Q: What does r²SCAN give for LaNiRuSn2 in P4/nmm?
A: The electronic density of states near the Fermi level (within about 0.2 eV) is 0.533 states/eV per atom.

Task: estimate the HISS result for Ba2IrAl in R3m.
Answer: electronic density of states near the Fermi level (within about 0.2 eV) 0.816 states/eV per atom and mean Fermi speed 3.023 10⁵ m/s

Q: What does HSE06 give for MoMnNi6 in P-6m2 (remark: doubtful: the cell isn't fully relaxed)?
A: The electronic density of states near the Fermi level (within about 0.2 eV) is 0.397 states/eV per atom, the degree of spin polarisation around EF is -8.78 % and the highest spin moment of any atom is 4.158 Bohr magnetons.

Task: estimate the WC result for α-CTa2.
Answer: electronic density of states near the Fermi level (within about 0.2 eV) 0.242 states/eV per atom and mean Fermi speed 4.415 10⁵ m/s